DFT results

TaRuB [Pmma], tantalum-site hafnium (11-fold site), 1 in 12; PET-OMat-S (machine-learned potential); substitution energy -0.66 eV
InAl₅P₄Sb₂ [P3m1]; optB88-vdW; density of states within about 0.4 eV of the Fermi level 0.109 states/eV per atom
MgNi₄P₂ [R3̄m], (112̄0) slab, 9.4 Å film; PBEsol; density of states within about 0.2 eV of the Fermi level 0.682 states/eV per atom
ordered GeSe₀.₂₅S₀.₇₅ [Cm]; r²SCAN+rVV10; energy of mixing from GeS and GeSe in the P3m1 structure 4.071 meV/atom